Formula; Case; Method; Remark; Result
wurtzite Al0.67Sc0.33N(0001) film sandwiched between two Pt(111) electrodes under short-circuit boundary conditions; 8 cation planes thick, ordered alloy with zigzag chains of the rarer cation, fcc Pt strained to fit the film, single domain, with 1/3 F added for each outermost cation at its top interface, polarized away from the top interface, planes counted from the interface that the polarization points away from; r2SCAN+rVV10; "not checked against measurements; an interface reacted"; "avg. cation Bader charge, cation plane no. 7 2.23 e; avg. cation Bader charge, cation plane no. 8 2.18 e"
wurtzite-type Al0.67Sc0.33N(0001) capacitor with Ti-terminated TiN(111) electrodes at zero bias; 8 cation planes thick, ordered alloy with zigzag chains of the rarer cation, rock-salt TiN strained to fit the film, abrupt single-domain model, with Nb in place of the metal of the electrode's first plane at its top interface, polarized toward the top interface, planes counted from the interface that the polarization points away from; r2SCAN+rVV10; "not checked against measurements; the electrode is strained by up to 5.6%"; "avg. cation Bader charge, cation plane no. 7 2.22 e; avg. cation Bader charge, cation plane no. 8 1.94 e"
ferroelectric t-BaTiO3(001) (P4mm) between (001)-oriented chromium plates with no voltage across them; 17 cation planes thick, ending in BaO, bcc Cr strained to fit the film, started as one domain, polarity named as it started, planes counted from the interface that the polarization points away from; r2SCAN+rVV10; "not checked against measurements; the film split into two opposed domains, so its polarization and field are only means"; "avg. cation Bader charge, cation plane no. 7 1.56 e; avg. cation Bader charge, cation plane no. 8 2.26 e; avg. cation Bader charge, cation plane no. 9 1.55 e; avg. cation Bader charge, cation plane no. 10 2.25 e; avg. cation Bader charge, cation plane no. 11 1.55 e; avg. cation Bader charge, cation plane no. 12 2.25 e"
a shorted capacitor of tetragonal (P4mm) BaTiO3 (001) on SrO-ended SrRuO3(001) and under Au(001); 17 cation planes thick, ending in TiO2, cubic perovskite SrRuO3 and fcc Au strained to fit the film, abrupt single-domain model, polarized away from the top interface, reached by spontaneous reversal from the opposite polarity, planes counted from the interface that the polarization points away from; r2SCAN+rVV10; not checked against measurements; "avg. cation Bader charge, cation plane no. 7 2.30 e; avg. cation Bader charge, cation plane no. 8 1.56 e; avg. cation Bader charge, cation plane no. 9 2.30 e; avg. cation Bader charge, cation plane no. 10 1.56 e; avg. cation Bader charge, cation plane no. 11 2.30 e; avg. cation Bader charge, cation plane no. 12 1.56 e"
short-circuited VN(001)/PbZr0.5Ti0.5O3(001)/VN(001) heterostructure with PbZr0.5Ti0.5O3 in the tetragonal P4mm phase; 17 cation planes thick, ending in PbO, ordered alloy, rock-salt VN strained to fit the film, abrupt single-domain model, planes counted from the interface that the polarization points away from; r2SCAN+rVV10; not checked against measurements; "avg. cation Bader charge, cation plane no. 7 1.40 e; avg. cation Bader charge, cation plane no. 8 2.45 e; avg. cation Bader charge, cation plane no. 9 1.40 e; avg. cation Bader charge, cation plane no. 10 2.45 e; avg. cation Bader charge, cation plane no. 11 1.40 e; avg. cation Bader charge, cation plane no. 12 2.45 e"
a shorted capacitor of tetragonal (P4mm) PbZr0.5Ti0.5O3 (001) between Cu(001) electrodes; 16 cation planes thick, ending in (Zr,Ti)O2 below and PbO above, ordered alloy, fcc Cu strained to fit the film, single domain, polarized toward the top interface, planes counted from the interface that the polarization points away from; r2SCAN+rVV10; not checked against measurements; "avg. cation Bader charge, cation plane no. 7 2.46 e; avg. cation Bader charge, cation plane no. 8 1.40 e; avg. cation Bader charge, cation plane no. 9 2.46 e; avg. cation Bader charge, cation plane no. 10 1.40 e; avg. cation Bader charge, cation plane no. 11 2.46 e; avg. cation Bader charge, cation plane no. 12 1.40 e"
wurtzite ZnO(0001) capacitor with shorted NiAl(110) electrodes; CsCl-structure NiAl strained onto a film of 8 cation planes, atomically abrupt contacts, single-domain state, plane numbering follows the polarization direction; r2SCAN+rVV10; not checked against measurements; "avg. cation Bader charge, cation plane no. 7 1.27 e; avg. cation Bader charge, cation plane no. 8 0.97 e"
shorted metal-ferroelectric-metal structure of Pca2_1 Hf0.5Zr0.5O2(001) with W(110) as top and bottom electrodes; 8 cation layers thick, ordered cation sublattice, bcc W matched to the film's in-plane cell, single-domain model with abrupt interfaces, polarization taken relative to cubic fluorite, polarization pointing upward, one added H between cation layers 2 and 3 from the bottom, 1 H per 79 Å², neutral supercell, layer indices from the interface at the tail of P; r2SCAN+rVV10; not checked against measurements; "avg. cation Bader charge, cation plane no. 7 2.66 e; avg. cation Bader charge, cation plane no. 8 2.27 e"
wurtzite AlN(0001) capacitor with shorted TiC(110) electrodes; 8 cation planes thick, rock-salt TiC strained to fit the film, single domain, planes counted from the interface that the polarization points away from; r2SCAN+rVV10; "not checked against measurements; an electrode reconstructed; an interface reacted"; "avg. cation Bader charge, cation plane no. 7 2.39 e; avg. cation Bader charge, cation plane no. 8 2.25 e"
a shorted capacitor of polar (Pca21) HfO2 (001) between W(110) electrodes; 8 cation planes thick, bcc W strained to fit the film, abrupt single-domain model, polarization counted from cubic fluorite, with 1/2 O removed and 1/2 N added for each outermost cation at its top interface, polarized toward the top interface, planes counted from the interface that the polarization points away from; r2SCAN+rVV10; not checked against measurements; "avg. cation Bader charge, cation plane no. 7 2.64 e; avg. cation Bader charge, cation plane no. 8 2.24 e"
ferroelectric t-PbZr0.5Ti0.5O3(001) (P4mm) between (001)-oriented chromium plates with no voltage across them; 17 cation planes thick, ending in (Zr,Ti)O2, ordered alloy, bcc Cr strained to fit the film, abrupt single-domain model, planes counted from the interface that the polarization points away from; r2SCAN+rVV10; not checked against measurements; "avg. cation Bader charge, cation plane no. 7 2.46 e; avg. cation Bader charge, cation plane no. 8 1.40 e; avg. cation Bader charge, cation plane no. 9 2.46 e; avg. cation Bader charge, cation plane no. 10 1.40 e; avg. cation Bader charge, cation plane no. 11 2.46 e; avg. cation Bader charge, cation plane no. 12 1.40 e"
shorted capacitor of tetragonal (P4mm) BaTiO3 (001) between Ru(0001) electrodes; 11 cation planes thick, ending in TiO2, hcp Ru strained to fit the film, abrupt single-domain model, planes counted from the interface that the polarization points away from; r2SCAN+rVV10; not checked against measurements; "avg. cation Bader charge, cation plane no. 7 2.29 e; avg. cation Bader charge, cation plane no. 8 1.56 e; avg. cation Bader charge, cation plane no. 9 2.28 e; avg. cation Bader charge, cation plane no. 10 1.56 e; avg. cation Bader charge, cation plane no. 11 2.06 e"
ferroelectric t-BaTiO3(001) (P4mm) between (001)-oriented platinum plates with no voltage across them; 17 cation layers with TiO2 termination, fcc Pt coherently strained to the film in-plane, ideal abrupt interfaces, single domain, full Al substitution of the outermost cation plane at the top interface, polarization pointing to the top interface, plane 1 at the bottom interface; r2SCAN+rVV10; not checked against measurements; "avg. cation Bader charge, cation plane no. 7 2.30 e; avg. cation Bader charge, cation plane no. 8 1.56 e; avg. cation Bader charge, cation plane no. 9 2.30 e; avg. cation Bader charge, cation plane no. 10 1.56 e; avg. cation Bader charge, cation plane no. 11 2.29 e; avg. cation Bader charge, cation plane no. 12 1.56 e"